crystal; case; functional; remark; a_iso(¹¹B) [MHz]; axial part b of the boron-11 hyperfine tensor (where A∥ = a + 2b) [MHz]; boron-11 quadrupole coupling constant (QCC) [MHz]; spin density integrated over the atom's Voronoi cell [electrons]
h-boron nitride; vacancy-C pair (V_N–C_B), at the measured lattice, charge -1, spin 1/2, about C1 symmetry, nucleus: B with 3 N at 1.42 to 1.47 Å, 2.42 Å from the atom with the most spin; PBEsol on HSE06 geometries; this charge is never the stable one; -0.01; 1.94; 3.41; 0.033